Computed values

Within DFT (r2SCAN), the (001) surface of ZnGa2TeS3 [P1] (ending in half a plane of Ga over 2 S and, on the other side, ending in half a plane of Ga over Te) is found to have a mean surface energy of 0.69 J/m², an empty surface states below conduction bottom of 0.47 eV and a mean tensile surface stress averaged over directions of 0.1 N/m.
A F_S-H_i pair in 2H-MoS2 was studied in DFT (r2SCAN), where its binding energy (positive if they attract) (F_S(+1) + H_i(+1) → F_S–H_i(+2)) equals -0.12 eV, its binding energy (positive if they attract) (F_S(0) + H_i(0) → F_S–H_i(0)) equals 1.07 eV and its binding energy (positive if they attract) (F_S(0) + H_i(-1) → F_S–H_i(-1)) equals 1.06 eV.
Within DFT (r2SCAN), a randomly substituted solid solution of Cd0.25Zn0.75GeP2 [I-42d] is found to have a formation energy of -0.25 eV per atom.
Within r2SCAN+rVV10 with HSE06 band edges, the As_i defect in α-As2Se3 (remark: further charges may be stable) is found to have a zero phonon line (electron capture at charge +2) of 1.50 eV, a relaxation energy (electron capture at charge +2) of 0.50 eV, an emission peak if radiative (electron capture at charge +2) of 1.00 eV and an emission width at 300 K (electron capture at charge +2) of 0.38 eV.
Within DFT (r2SCAN), the Y2In(11-20) surface [P6_3/mmc] (Y2In termination above Y2In) is found to have a surface energy of 0.95 J/m².
Within r2SCAN with HSE06 band edges, the Al_Si defect in Zn2SiO4 [I-42d] (remark: further charges may be stable) is found to have a transition level above valence band (0/-1) of 1.64 eV and a transition level below conduction band (0/-1) of 3.09 eV.
Within DFT (r2SCAN), the Ag2ZrF6(110) surface [P4_2/mnm] (F termination above 2 F, from the bulk band edges) is found to have an electron affinity of 4.31 eV.
A dilute Cr solute in PrPdZn [P-62m] was studied in DFT (r2SCAN) (remark: it replaces Zn; with a chemical potential of -0.44 eV for the replaced atom), where its heat of solution from its element equals 0.66 eV.
Within hybrid DFT (HSE06), the LaAsO4(112) surface [I4_1/a] (O termination above O, O and O, from the bulk band edges) is found to have an electron affinity of 2.00 eV.
The Cl_i defect in hafnon (HfSiO4) was studied in DD-RSH-CAM, where its zero phonon line (electron capture at charge 0) equals 5.15 eV, its relaxation energy (electron capture at charge 0) equals 1.87 eV, its mean phonon energy (electron capture at charge 0) equals 63 meV, its lower bound on the Huang Rhys factor (electron capture at charge 0) equals 29.6, its classical barrier to nonradiative capture (electron capture at charge 0) equals 1.43 eV and its emission peak if radiative (electron capture at charge 0) equals 3.28 eV.
The V_O defect in Ba3Dy4O9 [R32] was studied in hybrid DFT (HSE06) (remark: further charges may be stable; The perfect crystal gains by a distortion that a defect or a carrier set off in another calculation, so it is probably unstable at 0 K, and these numbers are for the undistorted form; 4f levels left out), where its transition level above valence band (+2/+1) equals 3.00 eV, its transition level below conduction band (+2/+1) equals 1.72 eV, its transition level above valence band (+1/0) equals 3.94 eV and its transition level below conduction band (+1/0) equals 0.77 eV.
The (001) surface of ZnMoF5 [C2/c] (ending in half a plane of ZnF over F) was studied in r2SCAN+U, where its filled surface states above valence top equals 0.93 eV, its empty surface states below conduction bottom equals 0.31 eV and its tensile surface stress averaged over directions equals -0.5 N/m.
The (001) surface of Ca2ScMoO6 [P21/c] (ending in 2 O over ScMo and, on the other side, ending in Ca2O2 over 2 O) was studied in r2SCAN+U, where its mean surface energy equals 1.24 J/m² and its mean tensile surface stress averaged over directions equals -0.2 N/m.
Within hybrid DFT (HSE06), the NiS6F2(11-1) surface [C2/m] (2 S termination above F, from the bulk band edges) is found to have an electron affinity of 3.68 eV.
La on Ca's site in CaZnOS [P63mc] was studied in r2SCAN with HSE06 band edges (remark: further charges may be stable), where its transition level above valence band (+1/-1) equals 3.94 eV and its transition level below conduction band (+1/-1) equals 0.10 eV.
The neutral V_Ta defect in Ta2NiSe7 [C2/m] (4i, frac. coords. 0.27 0 0.91, μ_Ta at the Ta-rich limit) was studied in r2SCAN+rVV10, where its unrelaxed formation energy equals 5.35 eV and its change of net moment equals 0.0 μB.
Within DFT (r2SCAN), a randomly substituted solid solution of In2Si0.5Ge1.5O7 [C2/m] is found to have a mean nearest neighbour distances (Si–O) of 1.63 Å and a mean nearest neighbour distances (Ge–O) of 1.75 Å.
the K2MnF6(110) surface [Fm-3m] (2 F termination above K2MnF2, from the bulk band edges) was studied in hybrid DFT (HSE06), where its ionization energy equals 10.30 eV.
Within DFT (r2SCAN), dilute-limit Si incorporation in CaLa2Mg3 [P4/mmm] (remark: it replaces Mg) is found to have a heat of solution at saturation of 0.73 eV and a change of volume of -16.1 Å³ per solute atom.
Within hybrid DFT (HSE06), the B1 BaSe(210) surface (a half layer of BaSe termination above BaSe, from the bulk band edges) is found to have an electron affinity of 2.08 eV. In the lab, BaSe (cubic, Fm-3m) shows an electron affinity of 0.95 eV (298 K).
A vanadium-on-Zn substitution in AgZnGaTe3 [Cm] (at the defect's most favorable μ limit) was studied in r2SCAN+rVV10 with HSE06 band edges, where its formation energy with Fermi level in mid gap equals 1.12 eV.
the Mg2NiTa2O8(001) surface [C2/c] (a half layer of O termination above O, a half layer of O and O) was studied in r2SCAN+U, where its moment within spheres of topmost atoms (Ni) equals 1.67 μB.
Within r2SCAN+U, the BaAg2MnV2O8(0001) surface [P-3] (a half layer of Ba termination above O) is found to have a moment within spheres of topmost atoms (Mn) of 4.14 μB.
S vacancy in Ba2TiS4 [P21/m] (site 4f at -0.01 0.01 0.72) was studied in hybrid DFT (HSE06) (remark: further charges may be stable), where its transition level above valence band (+2/+1) equals 1.51 eV, its transition level below conduction band (+2/+1) equals 1.79 eV, its transition level above valence band (+1/0) equals 2.60 eV and its transition level below conduction band (+1/0) equals 0.70 eV.
the SrMg2NiF8(010) surface [Cmmm] (F termination above F and SrMg2NiF4, from the bulk band edges) was studied in hybrid DFT (HSE06), where its electron affinity equals 2.03 eV.
Within r2SCAN with HSE06 band edges, Zr on Sn's site in rutile SnO2 [P42/mnm] (in the growth that favours it most) is found to have a formation energy with Fermi level in mid gap of 0.36 eV.
A Sb_Si-V_Si pair in zinc-blende SiGe [F-43m] (ordered alloy structure) was studied in DFT (r2SCAN) (remark: Sb_Si–v_Si(-2) can rearrange into a lower defect; Sb_Si–v_Si can rearrange into a lower defect), where its binding energy (positive if they attract) (Sb_Si(+1) + v_Si(-3) → Sb_Si–v_Si(-2)) equals 1.08 eV.
The Tb_Rb defect in RbNbO3 [P4mm] was studied in hybrid DFT (HSE06) (remark: further charges may be stable; 4f levels left out), where its transition level above valence band (+2/+1) equals 3.01 eV, its transition level below conduction band (+2/+1) equals 0.06 eV, its transition level above valence band (+1/0) equals 3.05 eV and its transition level below conduction band (+1/0) equals 0.01 eV.
The Mn_Mg defect in K2MgH4 [I4/mmm] was studied in hybrid DFT (HSE06), where its transition level above valence band (+3/+1) equals 0.76 eV, its transition level below conduction band (+3/+1) equals 3.75 eV, its transition level above valence band (+1/0) equals 1.41 eV and its transition level below conduction band (+1/0) equals 3.10 eV.
Within r2SCAN with HSE06 band edges, AgCuGa2O4 [P-6m2] (remark: only lower bounds) is found to have a p type limit above valence band of -0.78 eV.
The P_S defect in ZrS2 [P6_3mc] (Wyck. 2b, frac. coords. 1/3 2/3 0.38) was studied in r2SCAN+rVV10 with HSE06 band edges, where its emission width at 300 K (electron capture at charge 0) equals 0.39 eV.
Within DFT (r2SCAN), the (100) surface of Ti4CO [I41md] (ending in Ti over Ti2CO) is found to have a work function of 3.57 eV.